Formula & Symmetry & System & Theory & Result & measured \\
\hline
monoclinic La₂FeO₅ & P2₁/c & - & HSE06 & theoretical smallest valence-to-conduction band separation at the same k-point 2.10 eV; ρ 5.64 g/cm3; energy above the convex hull of competing phases 73 meV atom⁻¹ & - \\
A15 Cr₃Ru & - & - & PBEsol & ρ 8.94 g/cm3; energy above the convex hull of competing phases 79 meV atom⁻¹; DOS at E_F 1.42 per eV per atom & - \\
monoclinic RbLiHPO₃ & C2 & - & r²SCAN+rVV10 & net magnetic moment μ 0.00 μB/atom & - \\
triclinic Mg₁₅ZnTa₈N₂₄ & P1 & - & r²SCANh & cell volume per atom 13.1 Å³ per atom & - \\
TiZn2Ge & P4/mmm & - & r2SCAN & ρ 7.10 g/cm3; energy above the convex hull of competing phases 25 meV atom⁻¹; cohesive energy E_c 3.18 eV atom⁻¹; DOS at E_F 0.28 per eV per atom & - \\
Ti3Ni4Ga2 & R-3m & - & r2SCAN & ρ 6.98 g/cm3; energy above the convex hull of competing phases 110 meV atom⁻¹; cohesive energy E_c 4.69 eV atom⁻¹; DOS at E_F 0.69 per eV per atom & - \\
tetragonal CaRu₂B₂ & I4/mmm & Oᵢ defect & r2SCAN & E_b of one added O atom 3.64 eV; volume change on inserting one O atom -1.4 Å^3; ΔM_tot of the cell on adding one O atom 0.00 μB & - \\
Au(TeO3)Cl & P-1 & - & r²SCAN+rVV10 & cell volume per atom 18.1 Å³ per atom & - \\
hexagonal lanthanum heptatantalate(10-10) & P-6c2 & - & r2SCAN & surface energy γ 1.19 J/m^2 & - \\
β-Ga2O3 & C2/m & - & r2SCAN & ΔE_f -2.07 eV atom⁻¹ & formation enthalpy -1089 kJ/mol (298.15 K) \\
orthorhombic Y₄C₅ & Pbam & - & PBEsol & ΔE_f -0.37 eV atom⁻¹ & - \\
tetragonal ordered Sn₀.₅Ge₀.₅S₂ & I-4 & - & r²SCAN+rVV10 & ρ 3.50 g/cm3; energy above the convex hull of competing phases 50 meV atom⁻¹; cohesive energy E_c 3.72 eV atom⁻¹ & - \\